Calculated properties

When YNbO2Se2 (P-4m2) is calculated with SevenNet-l3i5 (machine-learned potential) (remark: doubtful: it relaxed to a cell whose proportions differ from the given one's by over 8%), the average volume per atom is 19.5 Å³/atom.
When SrNbO2S (P4/mmm) is calculated with PBE, the average volume per atom is 16.7 Å³/atom.